{"compound": "CuSi2P3", "space_group": "Imm2", "method": "r2SCAN+rVV10", "formation energy [eV/atom]": -0.27}
{"compound": "BaZn", "space_group": "R-3m", "method": "optB86b-vdW", "formation energy [eV/atom]": -0.20}
{"compound": "SnSiS3", "space_group": "Pnma", "method": "r2SCAN+rVV10", "formation energy [eV/atom]": -0.62}
{"compound": "Bi8Sm3LaO18", "space_group": "P1", "method": "r²SCAN", "formation energy [eV/atom]": -2.08}
{"compound": "ZrTe5", "space_group": "Cmcm", "method": "PBE", "formation energy [eV/atom]": -0.51}
{"compound": "Ir2KB2", "space_group": "I4/mmm", "method": "r²SCAN", "formation energy [eV/atom]": -0.34}
{"compound": "Mg2P3Cl", "space_group": "C2/c", "method": "r²SCAN", "formation energy [eV/atom]": -0.86}
{"compound": "MgLi2O2", "space_group": "I2_12_12_1", "method": "r²SCAN", "formation energy [eV/atom]": -2.26}